Compound, Symmetry, Case, Theory, Remark, Result
Al2O3/In-terminated InP(001), -, O atom (bonded to 1 Al at 1.77 Å and 2 In at 2.07 to 2.10 Å; 0.3 Å into the InP from the interface) in a stack, HSE06 ΔSCF, atoms' shifts narrowly missed their lab check; one small model of the interface; includes this model's interface dipole, O 1s core-level shift with respect to the mean binding energy in the a-Al2O3 interior -1.27 eV
c-BN, -, "O dopant on a N site (O_N), charge -1, atom: O with 3 B at 1.53 to 1.54 Å, part of the defect", r²SCAN ΔSCF, such values missed their lab check, O 1s core-level shift with respect to O_N in the +1 charge state -2.09 eV; initial-state contribution to the O 1s core-level shift relative to substitutional O on the N site in charge state +1 -2.51 eV; core-hole screening contribution to the O 1s binding-energy shift with respect to substitutional O_N with charge +1 0.42 eV
amorphous oxide with a metal composition of In:Ga:Zn = 3:1:2, -, "O atom (neighbours Zn at 1.87 Å (which has 3 O), Ga at 1.87 Å (5 O), In at 2.08 Å (5 O); 2.66 Å from the defect) at an O vacancy holding one H (charge +1; as H on metal; the missing O was bonded to 3 In and 1 Zn; nearest metals Zn at 2.0 Å, In at 2.2 Å, In at 2.5 Å, In at 2.5 Å and In at 3.6 Å)", r²SCAN ΔSCF, "not checked against measurements; a learned potential made the glass; without the cell's charged background, about 0.2 eV higher per unit of positive charge", oxygen 1s core-level binding energy minus its mean value in the film without defects 0.07 eV
amorphous SiO2 with 4.1 OH per nm², -, "O atom (in C3H6O; bonded to C, and to Si of the surface; accepting an H bond from O) of reacted acetone (inserted into a surface Si-O bond), coverage 0.69 per nm²", r²SCAN ΔSCF on r²SCAN+rVV10 geometries, "not checked against measurements; one small patch, and a learned potential made the glass; the surface is metastable, as it has a lower form; other products may be lower", core-level O 1s binding-energy shift (relative to O bonded to C in gaseous acetone) 0.63 eV; initial-state part of the O 1s shift (relative to O bonded to C in gaseous acetone) 1.74 eV; final-state (screening) part of the O 1s shift (relative to O bonded to C in gaseous acetone) -1.11 eV
adsorbate-free CoSi2(111) cut to expose an intact Si-Co-Si sandwich layer, -, "O atom (in CO; bonded to C) of reacted Mo(CO)6 (split into C5MoO5 (on Co and Si) and CO (on Co)), adsorbed at a surface density of 0.91 × 10¹⁴ per cm²", r²SCAN ΔSCF on r²SCAN+rVV10 geometries, not checked against measurements; other products may be lower, "chemical shift ΔE_b of the O 1s photoelectron line against C-bonded O in Mo hexacarbonyl vapour, on adding the substrate's work function before adsorption -2.56 eV; initial-state part of the O 1s shift (relative to O bonded to C in gaseous hexacarbonylmolybdenum, after adding the adsorbate-free surface's work function) -0.20 eV; final-state (screening) part of the O 1s shift (relative to O bonded to C in gaseous hexacarbonylmolybdenum, after adding the adsorbate-free surface's work function) -2.36 eV"
tetragonal rutile SnO2, -, "Zr dopant on a Sn site (Zr_Sn), charge 0, atom: O with 2 Sn at 2.05 to 2.07 Å and 1 Zr at 2.09 Å, 2.1 Å from the defect", HSE06 ΔSCF on r²SCAN geometries, such values missed their lab check, change in oxygen 1s binding energy from its perfect-crystal value -0.18 eV
amorphous In-Ga oxide (In:Ga = 3:1), -, "O atom (neighbours Ga at 1.94 Å (which has 6 O), In at 2.06 Å (6 O), In at 2.12 Å (6 O)), defect-free, quenched sample 4", r²SCAN ΔSCF, not checked against measurements; a learned potential made the glass, oxygen 1s core-level binding energy minus its mean value in the film without defects -0.40 eV
rhombohedral LaAlO3, -, "O vacancy (V_O), charge 0, atom: O with 2 Al at 1.90 to 1.92 Å and 4 La at 2.55 to 2.80 Å, 2.7 Å from the defect", PBEsol ΔSCF on r²SCAN geometries, such values missed their lab check, change in oxygen 1s binding energy from its perfect-crystal value 0.04 eV
a-Al2O3 with F coverage of 7.2 nm⁻², -, "O atom (bonded to C) of intact adsorbed CoCp(CO)2, adsorbed at a surface density of 0.90 × 10¹⁴ per cm²", HSE06 ΔSCF on r²SCAN+rVV10 geometries, "not checked against measurements; one small patch, and a learned potential made the glass; the surface is metastable, as it has a lower form; a bond of the surface opens", core-level O 1s binding-energy shift (relative to O bonded to C in gaseous CoCp(CO)2) 0.67 eV
HfZrO4, Pc, "interstitial O next to interstitial O, polar orthorhombic phase, Hf and Zr in alternate (001) planes, charge +2, on the O site with 2 Hf at 2.04 to 2.13 Å and 1 Zr at 2.17 Å and the O site with 2 Zr at 2.04 to 2.16 Å and 1 Hf at 2.13 Å, atom: O with 1 O at 1.47 Å, 1 Hf at 2.04 Å and 1 Zr at 2.19 Å, part of the defect", PBEsol ΔSCF on r²SCAN geometries, such values missed their lab check, O 1s BE shift referenced to the mean over O sites in the pristine host 2.57 eV
amorphous oxide of In and Ga in the atomic ratio 1:2, -, O atom (of those within 4 Å) whose 1s level changes most at an O vacancy (charge +2), HSE06 ΔSCF on r²SCAN geometries, "not checked against measurements; a learned potential made the glass; without the cell's charged background, about 0.2 eV higher per unit of positive charge; some sites include a lasting rearrangement of the glass", "ΔE_B(O 1s) relative to the O average in the defect-free film (mean of 8 sites) 0.49 eV; lowest O 1s core-level shift among 8 sites, relative to the mean O 1s binding energy of the defect-free film -0.51 eV; O 1s BE shift vs. the defect-free film's O mean (highest of 8 sites) 1.15 eV; ΔBE(O 1s) vs. the defect-free film's O mean, avg. of the 3 sites bonded to 2 In + 2 Ga 0.49 eV; ΔBE(O 1s) vs. the defect-free film's O mean, avg. of the 3 sites bonded to 1 In + 2 Ga 0.60 eV"
amorphous oxide with a metal composition of In:Ga:Zn = 1:1:2, -, "O atom (neighbours Ga at 1.84 Å (which has 4 O), Zn at 2.06 Å (5 O), Zn at 2.08 Å (5 O), Zn at 2.15 Å (4 O)), quenched, defect-free, sample ID 3", r²SCAN ΔSCF, not checked against measurements; a learned potential made the glass, oxygen 1s core-level binding energy minus its mean value in the film without defects 0.04 eV